Computed values

[r2SCAN with HSE06 band edges] C-type Y2O3, Mo in an interstitial position (remark: a lower state may be missing; less sure for a partly filled d or f shell; an unsure finite-size correction; a charge may not be stable; the host's gap may be too narrow): charge-state transition level (+5/+4) referenced to the VBM = 1.32 eV, charge-state transition level (+5/+4) under the CBM = 4.34 eV, charge-state transition level (+4/+3) referenced to the VBM = 1.39 eV, charge-state transition level (+4/+3) under the CBM = 4.26 eV, charge-state transition level (+3/+2) referenced to the VBM = 2.95 eV, charge-state transition level (+3/+2) under the CBM = 2.71 eV